Computed values

| Formula | Space group | Theory | Mean plasma frequency [eV] |
|---|---|---|---|
| NaLa3Zn4I2 | R-3m, #166 | r²SCAN, from the Fermi surface | 1.15 |